Simulation summary

NiBiNO (P4/nmm), under 6 GPa
functional: r²SCAN
volume: 12.8 Å³ per atom

MnAuCoGe (manganese gold cobalt germanide) (F-43m)
functional: r²SCAN
volume: 15.0 Å³ per atom

Zr2FeSi2 (zirconium iron silicide) (C2/m), uniaxially strained by -0.5% along [001]
functional: GGA-PBEsol
volume: 15.7 Å³ per atom

SrAg2Pb2 (P4/nmm)
functional: OFR2
volume: 26.8 Å³ per atom